First-principles data

PBEsol+DMFT predicts that C2 Nb1 Si1 in I41/amd has a calculated VBM–CBM gap of 0.0 eV.
HSE06 predicts that La2AuAg3 in Pmm2 (at 3 GPa) has a calculated VBM–CBM gap of 0.0 eV.
HSE06 predicts that Hf3 O8 Zr1 in P-43m has a calculated VBM–CBM gap of 6.0 eV.
sX-LDA gives MgPb3S3Se in R3m a calculated VBM–CBM gap of 0.5 eV.
r²SCAN gives Si2 Sn3 in Imm2 (+1% uniaxial deformation along [010], cell otherwise fixed) a calculated VBM–CBM gap of 0.0 eV.
HSE06 gives H1 Rb1 S1 in Cmcm (under biaxial strain of +1% in the (001) plane) a calculated VBM–CBM gap of 4.2 eV.
TASK predicts that Mg2 S3 Te1 Zn2 in Amm2 has a calculated VBM–CBM gap of 2.6 eV.
HSE06 predicts that MgZn5S2Te4 in P3m1 has a calculated VBM–CBM gap of 1.4 eV.
PBE0 predicts that Ga1 In1 S2 in C2/c has a calculated VBM–CBM gap of 1.5 eV.
HSE06 predicts that C2 Si1 Ti1 in P63mc (under biaxial strain of -1.5% in the (10-10) plane) has a calculated VBM–CBM gap of 1.7 eV.
r²SCAN+D4 gives Bi2 Na2 O2 S1 Se1 in P4mm (+1.5% uniaxial deformation along [001], cell otherwise fixed) a calculated VBM–CBM gap of 1.3 eV.
r²SCAN predicts that Be1 Cd2 Te4 Zn1 in R3m has a calculated VBM–CBM gap of 1.5 eV.
r²SCAN gives Pt1 Sc1 Y1 in P4/nmm a calculated VBM–CBM gap of 0.0 eV.
DD-RSH-CAM predicts that Cu1 Se7 Sn1 Y3 in P63 (in the La3CuSnSe7 lattice) has a calculated VBM–CBM gap of 2.5 eV.
HSE06 predicts that AlB2N3 in Cmc21 (at 12 GPa) has a calculated VBM–CBM gap of 5.7 eV.
LDA predicts that Sc2Hf2O7 in C2/m (on the lattice of In2Hf2O7) has a calculated VBM–CBM gap of 4.2 eV.
HSE06 predicts that V2NbSb in Ama2 (on the lattice of Ti2NbSb) has a calculated VBM–CBM gap of 0.0 eV.
mTASK gives Sn2WMoS8 in P3m1 (remark: doubtful: so small a gap may close between the k-points) a calculated VBM–CBM gap of 0.1 eV.
HISS gives Co4 Ge1 Mn3 in I4/mmm a calculated VBM–CBM gap of 0.0 eV.
PBEsol+SOC gives Ni2Pt in P-3m1 a calculated VBM–CBM gap of 0.0 eV.
HSE06 gives Al2 Se5 in I4/m (in the In2Se5 lattice) a calculated VBM–CBM gap of 2.3 eV.
LDA gives C1 Ga2 S1 in I-42d ((100)-plane biaxial strain: -3.6%, cell clamped out of plane) a calculated VBM–CBM gap of 1.4 eV.
r²SCAN gives Ga1 O1 P1 S1 Se2 in P1 a calculated VBM–CBM gap of 2.6 eV.
LAK gives In1 O3 Sb1 in R3m a calculated VBM–CBM gap of 3.5 eV.
HSE06 predicts that Ge1 La3 Si2 Zn3 in R32 has a calculated VBM–CBM gap of 0.0 eV.
HSE06 predicts that MgSiO3 in C2/m (+1.6% biaxial strain in the (001) plane) has a calculated VBM–CBM gap of 6.3 eV. Experimentally, unstrained MgSiO3 (enstatite, Pbca) has a band gap of 8.8 eV (300 K, normal-incidence specular reflectance).
HSE12s gives CsAgBr2 in R-3m (on the lattice of RbAgBr2) a calculated VBM–CBM gap of 3.8 eV.
HSE06 gives Cd1 Mg1 in P4/mmm (remark: doubtful: it relaxed to a cell whose proportions differ from the given one's by over 8%) a calculated VBM–CBM gap of 0.0 eV.
DD-r²SCANH gives InGa2AlAs4 in P-42m a calculated VBM–CBM gap of 1.4 eV.
HSE06 gives In1 Sn1 in P63/mmc a calculated VBM–CBM gap of 0.0 eV. Experiment gives In1 Sn1 (phase not stated) a band gap of 0 eV (a metal, no gap).
HISS predicts that Au1 Ba2 O6 Y1 in Fm-3m has a calculated VBM–CBM gap of 4.3 eV.
r²SCAN0 gives In5As2Sb3 in R3m a calculated VBM–CBM gap of 0.6 eV. As measured, InAs0.4Sb0.6 (alloy, F-43m) has an optical gap of 0.1 eV (298 K, approximate composition of gap minimum; may be raised by Moss-Burstein shift, optical absorption).